Relaxed structures from a DFT study of As on Ga's site in GaAlSb2 (P-4m2)

They can include metastable forms and reference structures, such as a clean host or a free molecule. Learned potentials proposed many of the starting structures, and made any amorphous part.

A periodic cell (Al12AsGa11Sb24, charge +2), relaxed in r2SCAN+rVV10:
48
Lattice="-4.3383 -8.6766 -6.1288 4.3383 -8.6766 6.1288 -8.6766 4.3383 6.1288" pbc="T T T"
Al -6.554 -6.545 -3.055
Sb -2.204 -4.367 -1.554
Sb -6.509 -4.35 -1.558
Sb -2.182 -12.992 -1.533
Sb -6.511 -8.675 -1.5
Sb -2.181 -8.687 -1.482
Ga -4.342 -13 -0.002
Ga -4.355 -8.689 0.037
Ga -8.649 -4.356 0.038
Ga -4.36 -4.367 -0.005
Sb -0.003 -15.146 1.53
Sb -4.336 -10.867 1.545
Sb 0.001 -10.842 1.539
Sb -8.657 -6.525 1.52
Sb -4.334 -6.513 1.525
Sb 0.002 -6.511 1.538
Sb -8.655 -2.167 1.502
Sb -4.354 -2.202 1.513
Sb -0.011 -2.213 1.542
Al -6.539 -10.793 3.047
Al -2.169 -10.839 3.077
Al -10.797 -6.47 3.073
Al -6.495 -6.492 3.064
Al -2.171 -6.499 3.064
Al -10.797 -2.229 3.068
Al -6.511 -2.179 3.069
Al -2.223 -2.132 3.079
Sb -6.454 -13.005 4.564
Sb -6.474 -8.657 4.594
Sb -2.142 -8.666 4.594
Sb 2.109 -8.67 4.579
Sb -6.509 -4.337 4.599
Sb -2.143 -4.326 4.578
Sb -6.509 -0.011 4.595
Ga -4.315 -8.674 6.125
Ga -8.654 -8.634 6.073
Ga -8.659 -4.338 6.134
Ga -4.331 -4.327 6.09
Ga -8.691 -0.039 6.079
Ga -4.352 0.002 6.125
Ga -0.032 -8.679 6.202
Sb -4.331 -6.491 7.612
Sb -4.337 -2.175 7.619
Sb -0.019 -6.478 7.654
Al -6.475 -6.544 9.176
Al -2.204 -6.543 9.181
Al -6.475 -2.121 9.174
As -4.337 -4.34 12.243

A periodic cell (Al12AsGa11Sb24), relaxed in r2SCAN+rVV10:
48
Lattice="-4.3383 -8.6766 -6.1288 4.3383 -8.6766 6.1288 -8.6766 4.3383 6.1288" pbc="T T T"
Al -2.173 -10.865 -3.055
Al -6.532 -6.486 -3.05
Al -2.171 -6.479 -3.05
Sb -2.157 -8.672 -1.553
Sb -2.177 -13.029 -1.51
Sb -6.495 -8.672 -1.542
Sb -6.513 -4.33 -1.508
Sb -2.162 -4.324 -1.503
Ga -0.01 -12.98 -0.015
Ga -4.317 -8.673 -0.02
As -12.987 -4.333 0.023
Ga -8.667 -4.333 0.029
Ga -4.335 -4.34 0.006
Sb -4.334 -10.831 1.508
Sb 0.005 -10.831 1.513
Sb -8.683 -6.519 1.522
Sb -4.338 -6.513 1.513
Sb 0.002 -6.524 1.519
Sb -8.689 -2.152 1.526
Sb -4.34 -2.175 1.52
Sb -0.02 -15.045 1.576
Sb -0.02 -2.299 1.566
Al -6.504 -10.823 3.04
Al -2.167 -10.853 3.06
Al -6.507 -6.507 3.059
Al -2.17 -6.505 3.062
Al -6.51 -2.173 3.061
Al -2.189 -2.184 3.082
Sb -6.409 -13.018 4.514
Sb -6.515 -8.674 4.595
Sb -2.166 -8.681 4.589
Sb 2.12 -8.685 4.553
Sb -6.5 -4.34 4.596
Sb -2.187 -4.348 4.613
Sb -6.504 -0.008 4.599
Ga -4.339 -8.681 6.106
Ga -0.001 -8.684 6.133
Ga -8.667 -4.335 6.123
Ga -4.343 -4.348 6.143
Ga -0.014 -4.331 6.132
Ga -8.67 -0.036 6.115
Ga -4.328 0.001 6.114
Sb -4.342 -6.528 7.642
Sb -0.002 -6.51 7.636
Sb -4.339 -2.163 7.64
Al -6.502 -6.531 9.179
Al -2.169 -6.533 9.172
Al -6.503 -2.158 9.185

A periodic cell (Al12AsGa11Sb24, charge -2), relaxed in r2SCAN+rVV10:
48
Lattice="-4.3383 -8.6766 -6.1288 4.3383 -8.6766 6.1288 -8.6766 4.3383 6.1288" pbc="T T T"
Al -6.391 -6.453 -3.142
Al -2.306 -6.45 -3.15
Al -2.191 -10.857 -3.036
Sb -6.505 -8.617 -1.55
Sb -2.13 -8.619 -1.602
Sb -2.147 -13.008 -1.484
Sb -2.169 -4.351 -1.525
Sb -6.475 -4.324 -1.522
Ga -4.288 -8.649 -0.07
Ga -4.342 -13.029 0.033
Ga 0 -8.754 0.001
Ga -8.664 -8.643 -0.003
Ga -0.022 -4.429 0.013
Ga -8.633 -4.271 0.012
Ga -4.314 -4.323 0.011
Ga -0.032 -13.16 0.134
Sb -0.009 -15.475 1.323
Sb 0.011 -10.909 1.503
Sb -4.304 -10.788 1.475
Sb 0.007 -6.607 1.516
Sb -8.701 -6.468 1.52
Sb -4.341 -6.505 1.516
Sb -4.359 -2.152 1.526
Sb -8.702 -2.113 1.55
Sb -0.086 -2.472 1.711
Al -6.462 -10.695 3.008
Al -2.15 -10.832 3.062
Al 2.162 -10.843 3.092
Al -6.52 -6.465 3.072
Al -2.165 -6.492 3.063
Al 2.168 -6.479 3.086
Al -2.25 -2.176 3.149
Al -6.522 -2.109 3.084
Sb -6.284 -12.856 4.434
Sb -2.166 -8.663 4.601
Sb 2.1 -8.676 4.555
Sb -6.558 -8.612 4.633
Sb -6.496 -4.296 4.606
Sb -6.517 0.055 4.628
Sb -2.208 -4.349 4.657
As -8.58 3.441 5.61
Ga -4.345 -8.649 6.104
Ga 0.009 -8.631 6.161
Ga -4.355 -4.353 6.192
Sb -4.35 -6.521 7.686
Sb -0.011 -6.505 7.714
Sb -4.338 -2.132 7.659
Al -2.208 -6.423 9.263

A periodic cell (Al12AsGa11Sb24, charge -1, atomic moments summing to 0.4 μB), relaxed in r2SCAN+rVV10:
48
Lattice="-4.3383 -8.6766 -6.1288 4.3383 -8.6766 6.1288 -8.6766 4.3383 6.1288" pbc="T T T"
Al -2.2 -10.877 -3.067
Al -2.183 -6.454 -3.053
Al -6.546 -6.481 -3.049
Sb -2.158 -8.667 -1.587
Sb -2.205 -13.05 -1.541
Sb -6.501 -8.678 -1.546
Sb -6.487 -4.326 -1.51
Sb -2.167 -4.304 -1.511
Ga -0.045 -12.976 -0.043
Ga -4.302 -8.668 -0.033
Ga -0.009 -4.374 -0.012
Ga -8.652 -4.329 0.004
Ga -4.32 -4.331 0.019
As -12.663 -4.313 0.251
Sb -4.328 -10.824 1.497
Sb -0.004 -10.837 1.483
Sb -8.71 -6.513 1.505
Sb -4.344 -6.513 1.515
Sb -0.003 -6.521 1.504
Sb -8.712 -2.158 1.514
Sb -4.361 -2.151 1.511
Sb -0.026 -14.986 1.605
Sb -0.053 -2.349 1.607
Al -2.158 -10.852 3.049
Al -6.507 -10.818 3.009
Al -6.529 -6.509 3.046
Al -6.531 -2.165 3.049
Al 2.124 -10.82 3.074
Al 2.138 -6.564 3.084
Al -2.168 -6.505 3.058
Al -2.224 -2.207 3.093
Sb -6.355 -13.004 4.466
Sb -6.534 -8.679 4.582
Sb -2.161 -8.684 4.587
Sb 2.256 -8.699 4.634
Sb -2.207 -4.36 4.635
Sb -6.506 -4.338 4.583
Sb -6.521 0.004 4.587
Ga -4.35 -8.683 6.097
Ga 0.052 -8.684 6.068
Ga -8.679 -4.334 6.116
Ga -0.016 -4.34 6.138
Ga -4.342 -0.007 6.109
Ga -4.362 -4.36 6.166
Sb -0.009 -6.533 7.624
Sb -4.371 -2.166 7.648
Sb -4.388 -6.542 7.655
Al -2.183 -6.525 9.148

A periodic cell (Al12AsGa11Sb24, charge +1, atomic moments summing to 0.5 μB), relaxed in r2SCAN+rVV10:
48
Lattice="-4.3383 -8.6766 -6.1288 4.3383 -8.6766 6.1288 -8.6766 4.3383 6.1288" pbc="T T T"
As -4.331 -8.659 -6.116
Al -6.549 -6.511 -3.048
Sb -2.177 -13 -1.523
Sb -6.502 -8.672 -1.521
Sb -2.164 -8.67 -1.517
Sb -6.511 -4.334 -1.531
Sb -2.179 -4.338 -1.529
Ga -4.346 -12.997 -0.003
Ga -4.333 -8.676 0.005
Ga -8.66 -4.338 0.034
Ga -4.346 -4.348 -0.001
Sb -4.335 -10.843 1.524
Sb 0.005 -10.825 1.529
Sb -8.67 -6.517 1.519
Sb -4.335 -6.508 1.516
Sb 0.009 -6.51 1.53
Sb -8.672 -2.153 1.513
Sb -4.349 -2.184 1.516
Sb -0.015 -15.073 1.561
Sb -0.01 -2.253 1.552
Al -6.521 -10.812 3.043
Al -2.168 -10.842 3.067
Al -10.821 -6.489 3.073
Al -6.5 -6.5 3.059
Al -2.168 -6.497 3.059
Al -10.823 -2.177 3.072
Al -6.512 -2.177 3.064
Al -2.205 -2.155 3.076
Sb -6.438 -13.013 4.546
Sb -6.497 -8.666 4.592
Sb -2.156 -8.668 4.589
Sb 2.112 -8.669 4.568
Sb -6.503 -4.339 4.595
Sb -2.164 -4.333 4.593
Sb -6.504 -0.01 4.596
Ga -4.328 -8.672 6.112
Ga -8.67 -8.622 6.095
Ga -8.66 -4.326 6.128
Ga -4.336 -4.335 6.114
Ga -8.675 -0.033 6.096
Ga -4.339 0.005 6.12
Ga -0.021 -8.676 6.168
Sb -4.337 -6.507 7.627
Sb -0.013 -6.486 7.645
Sb -4.337 -2.167 7.627
Al -6.487 -6.529 9.18
Al -2.189 -6.538 9.177
Al -6.483 -2.132 9.182

A periodic cell (Al12AsGa11Sb24, charge -1, atomic moments summing to 0.4 μB), relaxed in r2SCAN+rVV10 with forces of up to 0.16 eV/Å left:
48
Lattice="-4.3383 -8.6766 -6.1288 4.3383 -8.6766 6.1288 -8.6766 4.3383 6.1288" pbc="T T T"
Al -2.202 -10.894 -3.062
Al -2.189 -6.466 -3.071
Al -6.519 -6.479 -3.046
Sb -6.488 -8.683 -1.553
Sb -2.163 -8.672 -1.588
Sb -2.163 -13.034 -1.497
Sb -2.141 -4.361 -1.478
Sb -6.545 -4.334 -1.491
Ga -4.302 -8.681 -0.031
Ga -0.018 -8.701 -0.002
Ga -8.748 -4.336 -0.025
Ga -4.339 -4.348 -0.001
As -0.164 -0.063 0.272
Sb -4.326 -10.83 1.501
Sb 0.015 -10.818 1.546
Sb -8.716 -6.513 1.499
Sb -4.347 -6.518 1.508
Sb -8.71 -2.175 1.511
Sb -4.358 -2.186 1.522
Sb -0.028 -14.977 1.574
Sb 0.014 -6.597 1.556
Sb -0.064 -2.433 1.606
Al -6.483 -10.852 3.033
Al -6.531 -6.507 3.039
Al -6.533 -2.181 3.05
Al -2.172 -10.862 3.068
Al -2.181 -6.515 3.066
Al -2.221 -2.221 3.105
Sb -6.54 -13.001 4.541
Sb -6.5 -8.676 4.565
Sb -2.163 -8.689 4.587
Sb 2.145 -8.721 4.599
Sb -2.21 -4.374 4.647
Sb -6.521 -4.347 4.598
Sb -6.489 -0.007 4.568
Ga -4.332 -8.692 6.109
Ga 0.004 -8.687 6.139
Ga -8.648 -8.599 6.119
Ga -0.008 -4.353 6.149
Ga -8.625 -0.13 6.132
Ga -4.321 -0.008 6.112
Ga -4.374 -4.369 6.172
Sb -4.338 -2.171 7.647
Sb -4.347 -6.549 7.66
Sb -0.001 -6.529 7.661
Al -6.486 -6.557 9.216
Al -2.164 -6.494 9.186
Al -6.48 -2.191 9.227

A periodic cell (Al12AsGa11Sb24, charge -1, atomic moments summing to 0.4 μB), relaxed in r2SCAN+rVV10:
48
Lattice="-4.3383 -8.6766 -6.1288 4.3383 -8.6766 6.1288 -8.6766 4.3383 6.1288" pbc="T T T"
Al -2.164 -10.813 -3.052
Al -2.304 -6.451 -3.121
Al -6.393 -6.445 -3.115
Sb -2.157 -8.618 -1.561
Sb -2.154 -12.98 -1.508
Sb -6.5 -8.61 -1.538
Sb -6.495 -4.309 -1.517
Sb -2.166 -4.339 -1.517
Ga -4.329 -13.018 0.023
Ga -0.008 -8.771 0.001
Ga -4.315 -8.667 -0.023
Ga -8.662 -8.645 -0.003
Ga -0.016 -4.467 0.03
Ga -8.633 -4.279 0.048
Ga -4.324 -4.323 0.006
Ga -0.021 -13.152 0.104
Sb -0.014 -15.44 1.368
Sb 0.011 -10.924 1.517
Sb -4.312 -10.817 1.516
Sb 0.01 -6.628 1.541
Sb -8.671 -6.478 1.527
Sb -4.332 -6.501 1.522
Sb -4.364 -2.16 1.54
Sb -0.046 -2.373 1.617
Sb -8.709 -2.114 1.565
Al -6.487 -10.729 3.042
Al -2.145 -10.82 3.076
Al 2.18 -10.831 3.083
Al -6.5 -6.472 3.081
Al -2.165 -6.487 3.074
Al -6.53 -2.115 3.091
Al -2.221 -2.134 3.112
Sb -6.366 -12.893 4.534
Sb -2.171 -8.651 4.614
Sb -6.539 -8.621 4.64
Sb 2.047 -8.646 4.558
Sb -6.508 -4.301 4.609
Sb -2.17 -4.318 4.622
Sb -6.513 0.048 4.63
As -8.667 3.235 5.361
Ga -4.341 -8.649 6.13
Ga -4.34 -4.332 6.143
Ga -0.028 -8.642 6.194
Sb -4.326 -2.143 7.646
Sb -4.322 -6.486 7.665
Sb 0.019 -6.49 7.704
Al -2.167 -6.435 9.234
Al -6.487 -2.115 9.2

A periodic cell (Al12AsGa11Sb24, charge -2), relaxed in r2SCAN+rVV10 with forces of up to 0.11 eV/Å left:
48
Lattice="-4.3383 -8.6766 -6.1288 4.3383 -8.6766 6.1288 -8.6766 4.3383 6.1288" pbc="T T T"
Al -2.247 -10.828 -3.127
Al -6.57 -6.5 -3.091
Al -2.214 -6.485 -3.105
Sb -2.201 -13.014 -1.572
Sb -6.535 -8.683 -1.563
Sb -2.181 -8.662 -1.59
Sb -6.437 -4.339 -1.552
Sb -2.141 -4.327 -1.54
Ga -4.333 -8.667 -0.053
Ga -0.07 -12.973 -0.045
Ga -0.04 -8.671 -0.004
Ga -0.016 -4.383 -0.013
Ga -8.594 -4.323 -0.03
Ga -4.281 -4.341 -0.013
As -12.179 -4.337 0.588
Sb -4.363 -10.828 1.477
Sb -0.002 -10.828 1.491
Sb -8.721 -6.499 1.491
Sb -4.37 -6.514 1.5
Sb -0.003 -6.53 1.517
Sb -8.719 -2.16 1.494
Sb -4.392 -2.148 1.47
Sb -0.039 -14.982 1.587
Sb -0.102 -2.382 1.612
Al -2.183 -10.852 3.023
Al -6.533 -10.816 3.014
Al -6.55 -6.503 3.044
Al -2.195 -6.512 3.04
Al -6.546 -2.157 3.033
Al 2.104 -10.748 3.149
Al -2.273 -2.208 3.069
Al 2.113 -6.629 3.167
Sb -6.302 -12.994 4.467
Sb -6.545 -8.672 4.586
Sb -2.184 -8.686 4.572
Sb -2.233 -4.359 4.619
Sb -6.536 -4.326 4.581
Sb -6.526 0.006 4.588
Sb 2.42 -8.699 4.79
Ga 0.085 -8.685 5.98
Ga -4.361 -8.67 6.106
Ga -0.017 -4.349 6.109
Ga -4.357 -0.012 6.123
Ga -4.38 -4.354 6.168
Sb -0.045 -6.552 7.595
Sb -4.425 -6.534 7.671
Sb -4.412 -2.164 7.67
Al -2.203 -6.514 9.148

A periodic cell (Al24AsGa23Sb48, charge +2), relaxed in r2SCAN+rVV10:
96
Lattice="8.6766 0 -12.2576 4.3383 13.0149 -6.1288 8.6766 4.3383 12.2576" pbc="T T T"
Sb 10.862 8.682 -13.788
Sb 10.843 13.015 -13.75
Sb 15.19 13.018 -13.744
Ga 13.018 8.681 -12.254
Ga 13.015 13.013 -12.231
Sb 8.678 2.225 -10.708
Sb 8.685 6.5 -10.734
Sb 13.019 6.51 -10.742
Sb 8.677 10.847 -10.723
Sb 13.012 10.841 -10.728
Sb 17.353 15.201 -10.723
Al 10.897 2.141 -9.173
Al 10.858 6.502 -9.199
Al 10.848 10.83 -9.184
Al 15.182 10.838 -9.193
Al 15.184 15.176 -9.185
Sb 6.521 4.328 -7.657
Sb 10.832 4.334 -7.661
Sb 6.527 8.655 -7.658
Sb 15.182 8.674 -7.655
Sb 6.564 13.014 -7.68
Sb 10.837 13.01 -7.664
Sb 15.164 13.006 -7.658
Sb 10.857 8.661 -7.645
Ga 8.679 4.327 -6.122
Ga 13.023 4.327 -6.149
Ga 8.693 8.659 -6.129
Ga 13.028 8.669 -6.119
Ga 8.715 13.013 -6.073
Ga 13.003 13.01 -6.124
Ga 17.324 13 -6.135
Sb 4.339 2.16 -4.596
Sb 8.676 2.169 -4.595
Sb 4.348 6.516 -4.608
Sb 8.687 6.497 -4.607
Sb 13.014 6.482 -4.608
Sb 4.342 10.796 -4.58
Sb 8.694 10.825 -4.606
Sb 13.014 10.843 -4.61
Sb 17.349 10.844 -4.61
Sb 13.014 15.181 -4.613
Sb 17.334 15.161 -4.604
Al 6.507 2.173 -3.058
Al 6.519 6.507 -3.071
Al 10.853 6.506 -3.062
Al 15.207 6.549 -3.092
Al 10.86 10.845 -3.058
Al 15.181 10.859 -3.077
Al 19.519 10.861 -3.084
Al 10.86 15.178 -3.062
Al 15.168 15.181 -3.059
Al 6.56 10.873 -3.041
Al 19.472 15.211 -3.047
Sb 15.125 4.337 -1.551
Sb 6.524 4.343 -1.528
Sb 10.858 4.335 -1.531
Sb 2.192 4.359 -1.531
Sb 6.492 8.678 -1.538
Sb 10.842 8.675 -1.53
Sb 15.161 8.69 -1.533
Sb 10.844 13.013 -1.524
Sb 15.181 13.014 -1.526
Ga 17.352 8.712 -0.066
Ga 8.688 4.34 0.007
As 17.35 4.34 -0.005
Ga 4.361 4.351 -0.007
Ga 8.673 8.685 -0.015
Ga 12.999 8.684 -0.004
Ga 8.699 13.016 0.023
Ga 13.013 12.999 -0.013
Ga 17.349 13.016 -0.013
Ga 12.977 4.335 0.063
Sb 4.355 2.186 1.52
Sb 8.666 6.516 1.508
Sb 12.991 6.524 1.527
Sb 8.671 10.84 1.521
Sb 13.008 10.844 1.519
Sb 13.012 15.18 1.492
Al 15.178 10.829 3.047
Al 10.87 15.135 3.045
Al 15.156 15.132 3.04
Al 6.508 6.512 3.058
Al 10.82 6.512 3.065
Al 15.132 6.479 3.081
Al 10.84 10.829 3.052
Sb 6.508 4.338 4.588
Sb 10.837 4.34 4.595
Sb 10.843 8.675 4.604
Sb 10.816 12.995 4.599
Ga 8.67 4.337 6.107
Ga 12.99 4.335 6.132
Ga 8.673 8.69 6.114
Ga 13.007 8.673 6.121
Ga 13.01 12.984 6.062
Sb 8.677 6.509 7.621
Al 10.819 6.556 9.171

A periodic cell (Al24AsGa23Sb48), relaxed in r2SCAN+rVV10:
96
Lattice="8.6766 0 -12.2576 4.3383 13.0149 -6.1288 8.6766 4.3383 12.2576" pbc="T T T"
Sb 10.838 8.672 -13.771
Sb 10.841 13.021 -13.779
Sb 15.177 13.016 -13.787
Ga 8.676 8.678 -12.253
Ga 13.013 8.679 -12.253
Ga 8.676 13.014 -12.25
Ga 13.013 13.015 -12.256
As 8.68 0.005 -12.248
Sb 8.672 2.292 -10.668
Sb 8.674 6.524 -10.724
Sb 13.014 6.507 -10.734
Sb 8.679 10.843 -10.737
Sb 13.013 10.848 -10.732
Sb 17.349 15.175 -10.739
Al 10.857 2.183 -9.176
Al 10.846 6.508 -9.19
Al 10.842 10.851 -9.191
Al 15.184 10.851 -9.193
Sb 6.509 8.676 -7.651
Sb 10.84 8.681 -7.655
Sb 15.183 8.683 -7.652
Sb 6.614 13.019 -7.722
Sb 15.192 13.018 -7.65
Sb 6.506 4.349 -7.645
Sb 10.857 4.348 -7.637
Sb 10.862 13.018 -7.647
Ga 4.341 4.338 -6.13
Ga 8.679 4.335 -6.125
Ga 13.02 4.345 -6.11
Ga 8.677 8.678 -6.126
Ga 13.01 8.681 -6.135
Ga 8.705 13.022 -6.114
Ga 13.027 13.016 -6.126
Ga 17.358 13.014 -6.129
Sb 4.346 2.175 -4.614
Sb 8.675 2.167 -4.6
Sb 4.339 6.492 -4.6
Sb 8.678 6.507 -4.606
Sb 13.014 6.523 -4.603
Sb 8.671 10.848 -4.602
Sb 13.013 10.847 -4.607
Sb 17.348 10.846 -4.607
Sb 13.011 15.186 -4.603
Sb 17.349 15.182 -4.603
Sb 4.329 10.728 -4.54
Al 6.504 2.172 -3.059
Al 10.848 2.172 -3.06
Al 6.509 6.513 -3.062
Al 10.846 6.513 -3.06
Al 15.183 6.528 -3.073
Al 10.844 10.848 -3.064
Al 15.18 10.854 -3.066
Al 19.52 10.857 -3.069
Al 15.177 15.185 -3.062
Al 6.513 10.837 -3.049
Al 19.501 15.178 -3.043
Sb 15.083 4.339 -1.584
Sb 6.5 4.344 -1.523
Sb 10.83 4.343 -1.52
Sb 2.167 4.351 -1.529
Sb 6.515 8.673 -1.509
Sb 10.842 8.681 -1.519
Sb 15.183 8.686 -1.525
Sb 10.843 13.018 -1.526
Sb 15.183 13.018 -1.522
Ga 4.334 4.341 -0.002
Ga 8.665 4.338 0.003
Ga 12.985 4.34 0.017
Ga 8.679 8.668 0.014
Ga 13.013 8.678 0
Ga 17.352 8.722 -0.015
Ga 8.67 13.011 -0.009
Ga 13.013 13.015 -0.004
Sb 4.338 2.177 1.529
Sb 8.674 6.5 1.534
Sb 13.007 6.511 1.529
Sb 8.674 10.846 1.522
Sb 13.009 10.847 1.52
Sb 13.013 15.185 1.521
Al 15.188 15.17 3.05
Al 6.507 2.176 3.07
Al 6.504 6.511 3.07
Al 10.84 6.508 3.072
Al 15.165 6.52 3.08
Al 10.842 10.846 3.062
Al 15.178 10.847 3.063
Al 10.841 15.168 3.051
Sb 6.506 4.344 4.614
Sb 10.85 4.338 4.608
Sb 10.847 8.68 4.604
Sb 10.847 13.013 4.605
Ga 8.68 4.339 6.128
Ga 8.679 8.678 6.124
Ga 13.015 12.975 6.118
Sb 8.679 6.51 7.652
Al 10.855 6.531 9.177

A periodic cell (Al24AsGa23Sb48, charge +1, atomic moments summing to 0.5 μB), relaxed in r2SCAN+rVV10:
96
Lattice="8.6766 0 -12.2576 4.3383 13.0149 -6.1288 8.6766 4.3383 12.2576" pbc="T T T"
Sb 10.846 8.68 -13.78
Sb 10.838 13.019 -13.763
Sb 15.182 13.019 -13.763
As 8.676 0.006 -12.252
Ga 13.013 8.677 -12.255
Ga 13.01 13.014 -12.243
Sb 8.668 2.265 -10.688
Sb 8.675 6.513 -10.73
Sb 13.011 6.508 -10.734
Sb 8.674 10.843 -10.731
Sb 13.012 10.841 -10.732
Sb 17.35 15.188 -10.732
Al 10.873 2.16 -9.18
Al 10.845 6.506 -9.192
Al 10.843 10.845 -9.19
Al 15.18 10.844 -9.192
Sb 6.509 4.338 -7.652
Sb 10.847 4.337 -7.652
Sb 6.514 8.667 -7.653
Sb 10.847 8.676 -7.652
Sb 15.181 8.677 -7.652
Sb 6.588 13.012 -7.704
Sb 10.848 13.016 -7.652
Sb 15.178 13.014 -7.654
Ga 8.679 4.335 -6.128
Ga 13.02 4.337 -6.128
Ga 8.683 8.669 -6.128
Ga 13.016 8.676 -6.127
Ga 8.706 13.02 -6.094
Ga 13.016 13.013 -6.124
Ga 17.339 13.007 -6.131
Sb 4.336 2.168 -4.604
Sb 8.673 2.172 -4.602
Sb 4.339 6.502 -4.605
Sb 8.676 6.505 -4.604
Sb 13.017 6.505 -4.603
Sb 4.33 10.759 -4.561
Sb 8.681 10.838 -4.605
Sb 13.011 10.844 -4.607
Sb 17.348 10.845 -4.606
Sb 13.012 15.183 -4.607
Sb 17.337 15.174 -4.605
Al 6.503 2.171 -3.061
Al 10.844 2.169 -3.06
Al 6.508 6.513 -3.065
Al 10.847 6.51 -3.064
Al 15.196 6.541 -3.079
Al 10.849 10.848 -3.06
Al 15.179 10.859 -3.07
Al 19.519 10.861 -3.075
Al 15.171 15.185 -3.059
Al 6.533 10.86 -3.047
Al 19.483 15.198 -3.046
Sb 15.103 4.338 -1.568
Sb 6.51 4.342 -1.528
Sb 10.839 4.341 -1.524
Sb 2.176 4.356 -1.531
Sb 6.504 8.681 -1.522
Sb 10.84 8.676 -1.526
Sb 15.17 8.691 -1.528
Sb 10.844 13.018 -1.525
Sb 15.182 13.018 -1.523
Ga 4.345 4.349 -0.006
Ga 8.672 4.338 0.006
Ga 12.98 4.339 0.036
Ga 8.676 8.676 0.001
Ga 13.004 8.684 -0.002
Ga 17.349 8.719 -0.041
Ga 8.685 13.012 0.009
Ga 13.013 13.006 -0.008
Ga 17.349 13.016 -0.003
Sb 4.347 2.185 1.524
Sb 8.671 6.508 1.522
Sb 12.994 6.519 1.525
Sb 8.67 10.842 1.523
Sb 13.011 10.847 1.523
Sb 13.009 15.181 1.505
Al 15.168 15.149 3.044
Al 10.854 15.152 3.048
Al 6.513 2.172 3.069
Al 6.505 6.511 3.063
Al 10.83 6.512 3.071
Al 15.143 6.499 3.08
Al 10.84 10.838 3.057
Al 15.178 10.839 3.058
Sb 6.505 4.343 4.603
Sb 10.845 4.341 4.604
Sb 10.844 8.679 4.605
Sb 10.828 13.004 4.601
Ga 8.675 4.339 6.118
Ga 13.001 4.336 6.138
Ga 8.675 8.686 6.119
Ga 13.011 8.673 6.125
Ga 13.007 12.978 6.09
Sb 8.675 6.511 7.635
Al 10.832 6.542 9.176

A periodic cell (Al12AsGa11Sb24), relaxed in r2SCAN+rVV10:
48
Lattice="-4.3383 -8.6766 -6.1288 4.3383 -8.6766 6.1288 -8.6766 4.3383 6.1288" pbc="T T T"
Al -6.581 -6.558 -3.077
Al -2.175 -10.891 -3.038
Al -2.176 -6.487 -3.049
Sb -6.415 -4.347 -1.598
Sb -2.157 -4.292 -1.567
Sb -2.19 -13.066 -1.536
Sb -6.54 -8.686 -1.5
Sb -2.215 -8.693 -1.528
Ga -8.566 -4.327 -0.065
Ga -4.365 -8.688 0.026
Ga -0.034 -8.671 -0.018
Ga -4.294 -4.337 -0.015
As -11.737 -4.348 0.93
Sb -4.389 -10.873 1.531
Sb -0.015 -10.842 1.511
Sb -8.698 -6.494 1.495
Sb -4.365 -6.5 1.507
Sb -0.021 -6.502 1.517
Sb -8.693 -2.16 1.492
Sb -4.376 -2.149 1.47
Sb -0.019 -15.117 1.55
Sb -0.019 -2.261 1.561
Al -2.193 -10.832 3.034
Al -6.534 -6.484 3.048
Al -2.199 -6.509 3.041
Al -6.523 -2.171 3.032
Al -6.581 -10.796 3.058
Al 2.123 -10.716 3.113
Al 2.109 -6.629 3.131
Al -2.246 -2.137 3.055
Sb -6.436 -13.001 4.566
Sb -2.173 -8.673 4.58
Sb -6.501 -8.647 4.594
Sb -6.53 -4.323 4.586
Sb -2.18 -4.333 4.566
Sb -6.509 -0.012 4.583
Sb 2.382 -8.674 4.771
Ga 0.064 -8.677 6.018
Ga -4.328 -8.654 6.127
Ga -8.69 -8.649 6.075
Ga -0.022 -4.35 6.12
Ga -4.346 -4.325 6.11
Ga -8.685 -0.034 6.065
Ga -4.374 -0.013 6.151
Sb -4.398 -6.486 7.645
Sb -0.059 -6.531 7.623
Sb -4.413 -2.178 7.663
Al -2.229 -6.536 9.175

A periodic cell (Al12AsGa11Sb24, charge +2), relaxed in HSE06:
48
Lattice="-4.3383 -8.6766 -6.1288 4.3383 -8.6766 6.1288 -8.6766 4.3383 6.1288" pbc="T T T"
Al -6.553 -6.546 -3.051
Sb -6.509 -4.351 -1.559
Sb -2.206 -4.366 -1.555
Sb -2.185 -12.991 -1.537
Sb -6.512 -8.679 -1.507
Sb -2.179 -8.685 -1.491
Ga -4.346 -12.999 0.001
Ga -4.355 -8.685 0.033
Ga -8.646 -4.352 0.043
Ga -4.36 -4.363 0.001
Sb 0 -15.157 1.528
Sb -4.337 -10.862 1.547
Sb 0.004 -10.842 1.544
Sb -8.66 -6.522 1.526
Sb -4.333 -6.512 1.529
Sb 0.007 -6.511 1.541
Sb -8.658 -2.165 1.51
Sb -4.351 -2.195 1.52
Sb -0.004 -2.205 1.533
Al -6.537 -10.795 3.047
Al -2.168 -10.842 3.074
Al -10.797 -6.468 3.076
Al -6.494 -6.492 3.063
Al -2.167 -6.497 3.062
Al -10.794 -2.225 3.071
Al -6.51 -2.181 3.068
Al -2.219 -2.135 3.076
Sb -6.468 -13.01 4.573
Sb -6.478 -8.66 4.589
Sb -2.146 -8.667 4.585
Sb 2.117 -8.673 4.578
Sb -6.509 -4.338 4.595
Sb -2.147 -4.326 4.574
Sb -6.506 -0.012 4.59
Ga -4.316 -8.676 6.124
Ga -8.657 -8.632 6.071
Ga -8.661 -4.339 6.134
Ga -4.332 -4.326 6.093
Ga -8.688 -0.044 6.072
Ga -4.353 0.003 6.128
Ga -0.039 -8.678 6.2
Sb -4.331 -6.493 7.616
Sb -4.336 -2.173 7.625
Sb -0.016 -6.481 7.66
Al -6.472 -6.55 9.173
Al -2.206 -6.548 9.179
Al -6.473 -2.118 9.175
As -4.345 -4.34 12.244
